Simulation summary

Crystal & Symmetry & Method & Remark & Formation energy per atom [eV per atom] & lab value \\
\hline
Cs3AuS & P63/mmc & DFT-r2SCAN & - & -0.7 & - \\
Ti2Rh & I4/mcm & DFT (LDA) & doubtful: it includes the strain energy of another functional's geometry & -0.4 & - \\
Zr3NbN4 & Pm-3m & DFT-PBEsol & - & -1.8 & - \\
TiWN & P31m & PET-MAD-S 1.6 (machine-learned potential) & - & -0.9 & - \\
Sr3SnSe & P3m1 & MACE-MPA-0 (machine-learned potential) & - & -0.9 & - \\
Ge3Si7 & R3m & rVV10 & doubtful: it includes the strain energy of another functional's geometry & 0.0 & - \\
LaNbO4 & P-4m2 & DFT-PBE & - & -2.7 & - \\
HfTiN2 & P-6m2 & DFT (LDA) & doubtful: it includes the strain energy of another functional's geometry & -2.1 & - \\
Hf2Zr3CN4 & R-3m & DFT-r2SCAN & - & -1.9 & - \\
Sc3InN4 & Cmmm & PET-OMat-S+D3(BJ) (machine-learned potential) & - & -1.5 & - \\
HfMoVC2 & R3m & DFT (LDA) & doubtful: it includes the strain energy of another functional's geometry & -0.5 & - \\
MoO2 & P-3m1 & SCAN & doubtful: it includes the strain energy of another functional's geometry & -1.7 & MoO2 (P21/c): formation enthalpy = -588.9 kJ/mol (298 K) \\